{"formula": "Mg3Zn5O8", "sg": "P3m1", "case": "Y substituting for Mg (site 1 of 3), 1 in 9", "xc": "PET-OMAD-S (machine-learned potential)", "substitution energy [eV]": -0.8}
{"formula": "vanadium aluminium carbide MAX phase", "sg": "P63/mmc", "case": "Sn incorporated on the Al sublattice, 1/8 substitution", "xc": "rSCAN", "remark": "doubtful: it includes the strain energy of another functional's geometry", "substitution energy [eV]": 0.8}
{"formula": "rhombohedral ZrNb3C4", "sg": "R-3m", "case": "P incorporated on the C sublattice (next to 6 Nb), 1/16 substitution", "xc": "MACE-MPA-0 (machine-learned potential)", "substitution energy [eV]": 0.5}
{"formula": "tetragonal Al2PAs", "sg": "P-4m2", "case": "Ti incorporated on the Al sublattice (next to 4 P), 1/16 substitution", "xc": "PET-OMat-S (machine-learned potential)", "substitution energy [eV]": 0.8}
{"formula": "monoclinic GeSi2N4", "sg": "Pm", "case": "In incorporated on the Si sublattice (site 1 of 4), 1/8 substitution", "xc": "PET-OMat-S (machine-learned potential)", "substitution energy [eV]": 5.7}
{"formula": "orthorhombic YAlO3 (yttrium monoaluminate)", "sg": "Imma", "case": "Hf incorporated on the Y sublattice, 1/8 substitution", "xc": "AM05", "remark": "doubtful: it includes the strain energy of another functional's geometry", "substitution energy [eV]": 3.4}
{"formula": "TaSiC2", "sg": "P-4m2", "case": "P substituting for C, 1 in 16", "xc": "DFT (LDA)", "remark": "doubtful: it includes the strain energy of another functional's geometry", "substitution energy [eV]": -0.4}
{"formula": "Hf4C3N", "sg": "R-3m", "case": "O substituting for C (site 2 of 2), 1 in 12", "xc": "DFT (PBEsol)", "substitution energy [eV]": -3.8}
{"formula": "hexagonal WMoSe2Te2", "sg": "P-6m2", "case": "Cl incorporated on the Se sublattice, 1/8 substitution", "xc": "LAK", "remark": "doubtful: it includes the strain energy of another functional's geometry", "substitution energy [eV]": 0.4}
{"formula": "rhombohedral Ga6As5Sb", "sg": "R3", "case": "Si incorporated on the Ga sublattice (site 3 of 4), 1/12 substitution", "xc": "PET-OMat-S+D3(BJ) (machine-learned potential)", "substitution energy [eV]": 1.1}
{"formula": "beta-lead monoxide", "sg": "Pbcm", "case": "Sb incorporated on the Pb sublattice, 1/16 substitution", "xc": "MACE-MPA-0 (machine-learned potential)", "remark": "doubtful: it includes the strain energy of another functional's geometry", "substitution energy [eV]": -0.2}
{"formula": "trigonal WNbS3Te", "sg": "P3m1", "case": "Ta incorporated on the Nb sublattice, 1/4 substitution", "xc": "vdW-DF", "remark": "doubtful: it includes the strain energy of another functional's geometry", "substitution energy [eV]": 0.2}
{"formula": "rhombohedral Li2CdSiGe2", "sg": "R3m", "case": "Zn incorporated on the Li sublattice (site 2 of 2), 1/8 substitution", "xc": "DFT (PBEsol)", "substitution energy [eV]": 1.1}
{"formula": "tetragonal LaCu2Si2", "sg": "I4/mmm", "case": "As incorporated on the Si sublattice, 1/10 substitution", "xc": "PW91", "remark": "doubtful: it includes the strain energy of another functional's geometry", "substitution energy [eV]": -0.3}
{"formula": "orthorhombic TiGeO4", "sg": "Pnc2", "case": "Bi incorporated on the Ti sublattice, 1/4 substitution", "xc": "SevenNet-l3i5 (machine-learned potential)", "substitution energy [eV]": 6.9}
{"formula": "PaIr3", "sg": "P4/mmm", "case": "Ru substituting for Ir (site 2 of 2), under +2.4% of biaxial strain in the (001) plane, 1 in 24", "xc": "PET-OMat-S (machine-learned potential)", "substitution energy [eV]": 0.6}
{"formula": "cubic barium difluoride", "sg": "Fm-3m", "case": "La incorporated on the Ba sublattice, 1/8 substitution", "xc": "AM05", "remark": "doubtful: it includes the strain energy of another functional's geometry", "substitution energy [eV]": 2.1}
{"formula": "orthorhombic GeSi3", "sg": "Pmc21", "case": "Sb incorporated on the Ge sublattice, 1/8 substitution", "xc": "DFT (LDA)", "remark": "doubtful: it includes the strain energy of another functional's geometry", "substitution energy [eV]": 1.0}
{"formula": "orthorhombic GaAl", "sg": "Aem2", "case": "Cd incorporated on the Ga sublattice, 1/16 substitution", "xc": "MACE-MPA-0 (machine-learned potential)", "substitution energy [eV]": 0.4}
{"formula": "orthorhombic Ga2AlNAs2", "sg": "Imm2", "case": "Zn incorporated on the Ga sublattice (next to 4 As), 1/10 substitution", "xc": "PBE+D3", "remark": "doubtful: it includes the strain energy of another functional's geometry", "substitution energy [eV]": 0.3}
{"formula": "GeSe", "case": "S substituting for Se in a sheet, 1 in 18", "xc": "DFT (PBE)", "substitution energy [eV]": 0.0}
{"formula": "trigonal TiPtSe4", "sg": "P-3m1", "case": "Sc incorporated on the Ti sublattice, 1/4 substitution", "xc": "DFT (PBE)", "remark": "doubtful: it includes the strain energy of another functional's geometry", "substitution energy [eV]": -1.0}
{"formula": "monoclinic SnHgSeTe", "sg": "Pm", "case": "Ga incorporated on the Hg sublattice (next to 1 Se and 5 Te), biaxial ε∥ = -1.6% on (100) ≡ {100}_tet, doping level 1/8", "xc": "rVV10", "substitution energy [eV]": -0.5}
{"formula": "rock salt vanadium monocarbide", "sg": "Fm-3m", "case": "P incorporated on the C sublattice, 1/16 substitution", "xc": "MACE-MPA-0 (machine-learned potential)", "substitution energy [eV]": 0.6}
{"formula": "trigonal MnTe (manganese(II) telluride)", "sg": "P-3m1", "case": "Zn incorporated on the Mn sublattice, -3% (0001) epitaxial strain, dopant fraction 1/18", "xc": "DFT (PBEsol)", "remark": "doubtful: it includes the strain energy of another functional's geometry", "substitution energy [eV]": 0.0}
{"formula": "trigonal GeSi2C2Sn", "sg": "P3m1", "case": "Ga incorporated on the Ge sublattice, 1/9 substitution", "xc": "DFT (PBE)", "remark": "doubtful", "substitution energy [eV]": 0.0}
{"formula": "monoclinic TaNbAl6", "sg": "C2/m", "case": "Hg incorporated on the Al sublattice (next to 8 Al, 3 Nb and 1 Ta), 1/18 substitution", "xc": "DFT (PBE)", "remark": "doubtful: it includes the strain energy of another functional's geometry", "substitution energy [eV]": 1.2}
{"formula": "rhombohedral NaLiGeTeO6", "sg": "R3", "case": "vanadium incorporated on the Ge sublattice, 1/4 substitution", "xc": "DFT (PBEsol)", "remark": "doubtful: two programs disagree under PBEsol", "substitution energy [eV]": -1.7}
{"formula": "tetragonal TiAl2", "sg": "I41/amd", "case": "Zn incorporated on the Al sublattice (next to 6 Al and 6 Ti), 1/16 substitution", "xc": "DFT (r2SCAN)", "remark": "doubtful: it includes the strain energy of another functional's geometry", "substitution energy [eV]": 0.3}
{"formula": "rhombohedral HfTaC2", "sg": "R-3m", "case": "Ti incorporated on the Hf sublattice, 1/7 substitution", "xc": "MACE-MPA-0 (machine-learned potential)", "substitution energy [eV]": 0.4}
{"formula": "cubic SrTiO3", "sg": "Pm-3m", "case": "P substituting for O, 1 in 24", "xc": "DFT (PBEsol)", "substitution energy [eV]": 8.5}
{"formula": "cubic Fe7Co", "sg": "Im-3m", "case": "Mn incorporated on the Co sublattice, 1/4 substitution", "xc": "PET-OMat-S (machine-learned potential)", "substitution energy [eV]": 0.5}